Simulation summary

Y3AsTe3 (P63/m) by r²SCAN+rVV10 → valence-band separation Ev1 − Ev2 0.36 eV
BaCaZnSe3 (Cmcm) by r²SCAN+rVV10 → valence-band separation Ev1 − Ev2 0.00 eV
Sr2ScO3Cl (P4/nmm) by r2SCAN → valence-band separation Ev1 − Ev2 0.00 eV
CsRb2Au3 (P4/mmm) by r2SCAN → valence-band separation Ev1 − Ev2 1.00 eV